| Compound | Case | Method | Absorption energy (H taken from gaseous ½ H2, negative if exothermic) [eV] |
|---|---|---|---|
| subsurface interstitial H under the Mo(100) surface | 1.3 H atoms/nm², most stable site 2.15 to 4.3 Å deep | RPBE on rescaled rev-vdW-DF2 geometries | 0.59 |